Computed values

Formula, Space group, Functional, Result
Y2PdZn4Ga3, P-4m2, r²SCAN, unscreened free-carrier plasma energy ħω_p 5.09 eV; smallest eigenvalue of the unscreened plasma frequency tensor 4.98 eV; lowest plasmon energy 13.80 eV; plasmonic quality factor −ε1/ε2 at 633 nm 0.28; fraction of incident sunlight absorbed by an opaque specimen 38 %; T_vis of a 10 nm film 31 %
Ag5 Al5 Ca2, Pmmm, r²SCAN, unscreened free-carrier plasma energy ħω_p 4.85 eV; smallest eigenvalue of the unscreened plasma frequency tensor 4.47 eV; lowest plasmon energy 11.63 eV; plasmonic quality factor −ε1/ε2 at 633 nm 0.06; fraction of incident sunlight absorbed by an opaque specimen 36 %; T_vis of a 10 nm film 24 %
Sc3 Zr1, P-6m2, r²SCAN, unscreened free-carrier plasma energy ħω_p 2.93 eV; smallest eigenvalue of the unscreened plasma frequency tensor 2.56 eV; lowest plasmon energy 7.78 eV; fraction of incident sunlight absorbed by an opaque specimen 44 %; T_vis of a 10 nm film 22 %; spectral extent of optical hyperbolicity 0.00 eV
Sr2Pd3Ga4Sn, P-4m2, r²SCAN, unscreened free-carrier plasma energy ħω_p 4.59 eV; smallest eigenvalue of the unscreened plasma frequency tensor 2.36 eV; lowest plasmon energy 12.37 eV; plasmonic quality factor −ε1/ε2 at 633 nm 0.47; fraction of incident sunlight absorbed by an opaque specimen 34 %; T_vis of a 10 nm film 30 %
Ag2InAl, P4/mmm, r²SCAN, unscreened free-carrier plasma energy ħω_p 8.40 eV; smallest eigenvalue of the unscreened plasma frequency tensor 7.31 eV; lowest plasmon energy 10.61 eV; plasmonic quality factor −ε1/ε2 at 633 nm 1.2; fraction of incident sunlight absorbed by an opaque specimen 19 %; T_vis of a 10 nm film 23 %
Au2 Ca1 Zn4, P42/mnm, r²SCAN, unscreened free-carrier plasma energy ħω_p 5.93 eV; smallest eigenvalue of the unscreened plasma frequency tensor 5.79 eV; lowest plasmon energy 11.05 eV; plasmonic quality factor −ε1/ε2 at 633 nm 0.54; fraction of incident sunlight absorbed by an opaque specimen 29 %; T_vis of a 10 nm film 22 %
Nb6WIr, Amm2, r²SCAN, unscreened free-carrier plasma energy ħω_p 5.66 eV; smallest eigenvalue of the unscreened plasma frequency tensor 5.15 eV; lowest plasmon energy 13.74 eV; plasmonic quality factor −ε1/ε2 at 633 nm 0.36; fraction of incident sunlight absorbed by an opaque specimen 31 %; T_vis of a 10 nm film 16 %
MgZr2Sn, P4/mmm, r²SCAN, unscreened free-carrier plasma energy ħω_p 4.68 eV; smallest eigenvalue of the unscreened plasma frequency tensor 4.04 eV; lowest plasmon energy 15.53 eV; fraction of incident sunlight absorbed by an opaque specimen 45 %; T_vis of a 10 nm film 28 %; spectral extent of optical hyperbolicity 0.00 eV